{"compound": "4H-silicon carbide", "system": "(Be_{Si}–Ge_{Si}) defect complex, 4H polytype, charge -2, on the Si site with 4 C at 1.89 to 1.90 Å, atom: C with 2 Si at 1.83 Å, 1 Be at 1.87 Å and 1 Ge at 1.91 Å, 1.9 Å from the defect", "method": "r2SCAN meta-GGA", "ground-state partial charge on carbon from Bader analysis [e]": -2.43, "shift in the QTAIM atomic charge of C from its value in the defect-free crystal [e]": 0.34}
{"compound": "bare (1̄11) surface of monoclinic HfO₂", "system": "C atom (bonded to 3 H and S) of intact adsorbed MeSH, areal coverage of 0.76 per square nanometer", "method": "r2SCAN on r2SCAN+rVV10 geometries", "remark": "at best metastable, as a reacted form is lower", "initial-state Bader charge of C (no core hole) [e]": -0.14, "final-state Bader charge of C, including the core-hole charge [e]": -1.12, "adsorbate Bader electron gain in the core-hole state (overstates charge transfer)": 0.17}